Computed values

At the GGA-PBEsol level, diffusion of the interstitial B along the Σ5 (210)[001] symmetric tilt grain boundary in L12 Al3Sc (remark: not checked against measurements) shows a point-defect segregation energy from bulk Al3Sc (negative if exothermic) of -0.96 eV.